Compound & Theory & Si-F distance in the transition state (breaking bond) [Å] & Magnitude of the transition state's imaginary frequency (rigid slab) [cm-1] & Net Bader charge on the adsorbate in the transition state [e] & Zero-point correction to the forward barrier [eV] \\
\hline
SiFCH3* → SiCH3* + F* on Pt(111) & rev-vdW-DF2 & 2.71 & 72 & 0.95 & -0.03 \\
the reaction SiFN(CH3)2* → SiN(CH3)2* + F* on Co/Si-terminated CoSi2(110) & rev-vdW-DF2 & 1.93 & 122 & -0.25 & -0.07 \\
SiF3(ads) → SiF2(ads) + F(ads) on HfSi(210) (Si termination, b < c < a setting) & rev-vdW-DF2 & 2.41 & 142 & -0.95 & -0.02 \\